Simulation summary

We ran DFT (PBEsol) on the (100) surface of TiPtSi2 (Pmn21) (8.0 Å film) and found that its work function is 4.46 eV.
When VCl$_{3}$ (R$\bar{3}$, rhombohedral) is calculated with SevenNet-0 (machine-learned potential) (remark: doubtful: it includes the strain energy of another functional's geometry), the formation energy is -1.31 eV/atom. In experiments on it, the formation enthalpy is -138 kcal/mol, or -1.5 eV/atom (298 K).
When a (110) surface slab of GaSb (about 11 Å thick) is calculated with DFT (PBE), the ionization energy is 4.50 eV.
When a (111)-oriented surface of Ni (10.2 Å film) is calculated with LDA (VWN) (remark: doubtful: it includes the strain energy of another functional's geometry), the surface energy is 2.48 J/m2. When Ni (Fm-3m) is measured, the mean surface energy is 2.28 J/m² (crystal-vapor).
When a sheet of TlGaSSe (P3m1) (1 layer) is calculated with PBEsol+D3 (remark: doubtful), the electron affinity is 4.73 eV.
When a (010)-oriented surface of NbSb$_{2}$ (C2/m, monoclinic) (3.6 Å film) is calculated with DFT (PBEsol), the work function is 4.61 eV.
When a neutral Ni-on-Si antisite in Co3NiSi8 (Pm-3m) (24-atom cell, from the pure elements) is calculated with DFT (PBEsol), the formation energy is 1.27 eV.
When InGa$_{3}$As$_{4}$ (Amm2, orthorhombic) is calculated with DFT (PBEsol), the lattice constant a is 4.092 Å, the lattice constant b is 8.195 Å and the lattice constant c is 11.59 Å.
We ran DFT (PBEsol) on In$_{2}$Sc$_{3}$GaN$_{6}$ (Cm, monoclinic) and found that its mean distance from Ga to its 4 nearest neighbours is 2.002 Å and its mean distance from Sc to its 4 nearest neighbours is 2.096 Å.
When a (010)-oriented surface of NiCuAl (Cm, monoclinic) (8.2 Å film) is calculated with PET-OMat-S (machine-learned potential), the surface energy is 1.75 J/m2.
When a neutral bismuth antisite on the nickel site (BiNi) in NiAs-type NiBi (P6$_{3}$/mmc, hexagonal) (32-atom cell, Ni-rich) is calculated with r2SCAN meta-GGA, the formation energy is 2.40 eV.
We ran HSE03 on Sb substituting for S in a sheet of MoS2 (4.17% Sb) (remark: doubtful: the k-mesh, or the interpolation on it, may be too coarse) and found that its electron affinity is 5.53 eV.